Compound; Symmetry; Theory; Result
monoclinic Mg4CoNiO6; No. 12; MACE-MPA-0 (machine-learned potential); "Voigt–Reuss–Hill shear modulus 100.6 GPa; Hill-averaged Young's modulus 252.0 GPa; highest Γ-point phonon frequency of the simulation cell 547.3 cm⁻¹; E_mix (ref. Mg2NiO3 and Mg2CoO3, both P-3m1) 5.933 meV/atom; Poisson's ratio (Voigt–Reuss–Hill average) 0.253; aggregate compressional wave velocity VP 8.312 km/s"
trigonal La3As2Bi; No. 164; MACE-MPA-0 (machine-learned potential); "Voigt–Reuss–Hill shear modulus 34.24 GPa; Hill-averaged Young's modulus 84.97 GPa; c11 95.32 GPa; c12 27.22 GPa; c13 39.29 GPa; c33 89.67 GPa"
orthorhombic ZrNb2C2; No. 71; PET-MAD-S 1.6 (machine-learned potential); "Voigt–Reuss–Hill shear modulus 121.2 GPa; Hill-averaged Young's modulus 298.9 GPa; Poisson's ratio (Voigt–Reuss–Hill average) 0.233; aggregate compressional wave velocity VP 7.007 km/s; transverse elastic wave velocity in the polycrystal 4.132 km/s; Debye temperature ΘD from the average sound velocity 564.4 K"
rhombohedral CdHg3S2Te2; No. 160; PBEsol; "Voigt–Reuss–Hill shear modulus 13.89 GPa; Hill-averaged Young's modulus 37.98 GPa; c11 69.97 GPa; c12 37.01 GPa; c13 33.53 GPa; c33 79.80 GPa"
tetragonal AgAlSnS4; No. 82; MACE-MPA-0 (machine-learned potential); "Voigt–Reuss–Hill shear modulus 14.74 GPa; Hill-averaged Young's modulus 38.08 GPa; c11 41.62 GPa; c12 19.77 GPa; c13 27.88 GPa; c33 42.43 GPa"
trigonal Hg6S4SeTe; No. 156; PBEsol; "Voigt–Reuss–Hill shear modulus 14.33 GPa; Hill-averaged Young's modulus 39.49 GPa; c11 74.26 GPa; c12 47.21 GPa; c13 38.60 GPa; c33 87.19 GPa"
ZrTi2NbN4; R3m; PET-OMAD-S (machine-learned potential); "Voigt–Reuss–Hill shear modulus 143.5 GPa; Hill-averaged Young's modulus 364.3 GPa; c11 437.6 GPa; c12 146.7 GPa; c13 200.0 GPa; c33 399.5 GPa"
hexagonal Cs2Be2PAs; No. 187; PBEsol; "Voigt–Reuss–Hill shear modulus 31.05 GPa; Hill-averaged Young's modulus 74.73 GPa; c11 107.8 GPa; c12 27.30 GPa; c13 6.74 GPa; c33 86.87 GPa"
triclinic AgAuHgSiSeTe3; No. 1; PET-OMAD-S (machine-learned potential); "Voigt–Reuss–Hill shear modulus 8.99 GPa; Hill-averaged Young's modulus 24.48 GPa; Poisson's ratio (Voigt–Reuss–Hill average) 0.361; aggregate compressional wave velocity VP 2.388 km/s; transverse elastic wave velocity in the polycrystal 1.113 km/s; Debye temperature ΘD from the average sound velocity 122.2 K"
tetragonal In3BP4; No. 115; PBEsol; "Voigt–Reuss–Hill shear modulus 36.82 GPa; Hill-averaged Young's modulus 95.64 GPa; c11 128.0 GPa; c12 40.33 GPa; c13 62.01 GPa"
tetragonal Lu2VAsO8; No. 119; LDA+U; "Voigt–Reuss–Hill shear modulus 63.75 GPa; Hill-averaged Young's modulus 169.0 GPa; c11 292.6 GPa; c12 57.21 GPa; c13 104.8 GPa; c33 356.8 GPa"
Ga2Se5; I4/m; PET-MAD-S 1.6+D3(BJ) (machine-learned potential); "Voigt–Reuss–Hill shear modulus 24.31 GPa; Hill-averaged Young's modulus 57.13 GPa; c11 60.60 GPa; c12 -0.19 GPa; c13 16.24 GPa; c33 89.55 GPa"